TiPdSi2 in Pmn2_1 by PET-MAD-S 1.6 (machine-learned potential) => bulk modulus 140 GPa
In2GaAl3Sb2As4 in Cm by PET-OMat-S (machine-learned potential) => bulk modulus 53 GPa
CoNiGeSi in Pmn2_1 by GGA-PBEsol => formation energy -0.45 eV per atom
BiSbI6 in P312 by PBE+D3(BJ) => volume 41.4 Å³ per atom
rock-salt MgSe in Fm-3m, (001) surface, 10.9 Å film by GGA-PBE (remark: doubtful: it includes the strain energy of another functional's geometry) => surface energy 0.36 J/m²
PdAu (100) surface in P4/nmm, 5.7 Å slab by GGA-PBE => mean distance to the nearest neighbour 2.745 Å, distance between the film's outermost nuclei 4.346 Å, shortest distance between two atoms 2.706 Å
IrPtSi2 in P21/m, neutral Si-on-Ir antisite, 32-atom cell, from the pure elements by PET-OMAD-S (machine-learned potential) => formation energy 2.19 eV
ordered In0.5Ga0.5N, (11-20) thin film, thickness: approx. 8 Å, indexing: ordered cell, substitution: Al for outermost In by LDA => electron affinity 4.67 eV